DFT results

hydrogenated amorphous silicon carbon nitride (SiCN:H) with 39 at.% H (model composition Si$_{36}$N$_{22}$C$_{28}$H$_{54}$), reaction Si-H + H2S → Si-SH + H2 of one molecule with one Si-H bond, for a single site chosen for its low-energy transition state, bond length 1.49 Å, the Si under attack bound to 1 H, 2 N and 1 C and the departing H to 1 Si
functional: PBE0-D3(BJ) on r²SCAN+rVV10 geometries
remark: not checked against measurements; the glass is a bond-switching model
E(pre-reaction complex) − E(empty glass) − E(free molecule): -0.54 eV